Computed values

formula & space group & case & method & result \\
\hline
SnSrHf$_2$O$_6$ & Pmm2, No. 25 & - & MACE-MPA-0 (machine-learned potential) & E$_{form}$ -3.11 eV/atom \\
GeSi$_2$N$_4$ & R3m, No. 160 & external pressure of 8 GPa & DFT (LDA) & calculated energy band gap 2.62 eV \\
Sr$_2$ZrHfO$_6$ & P4mm, No. 99 & - & r²SCAN+rVV10 & cell volume per atom 14.0 Å3/atom \\
LaY$_3$O$_6$ & R3, No. 146 & R3 atomic arrangement with 50% mixed pairs & DFT-r2SCAN & calculated energy band gap 4.82 eV \\